DFT results

When the BCC Mo asymmetric tilt GB (Σ3, GB planes (11 11 -4)/(1 1 16), tilt axis [1-10]) is calculated with DFT-PBEsol (remark: not checked against measurements), the work of separation is 5.53 J/m².
We ran DFT-r2SCAN on the Σ83 (992)[1-10] symmetric tilt grain boundary in bcc W (remark: not checked against measurements) and found that its work of separation is 5.07 J/m².
We ran DFT-r2SCAN on the Σ33 [1-10] symmetrical tilt boundary with a (225) boundary plane in f.c.c. rhodium (remark: not checked against measurements; a lower structure may exist; the work of separation may be too high; may not be converged) and found that its work of separation is 4.36 J/m².
When the Σ37 (610)[001] symmetric tilt grain boundary in fcc Ir is calculated with RPBE (remark: not checked against measurements), the work of separation is 3.76 J/m².
We ran RPBE on the Σ41 (443)[1-10] symmetric tilt grain boundary in fcc Al (remark: not checked against measurements) and found that its work of separation is 1.22 J/m².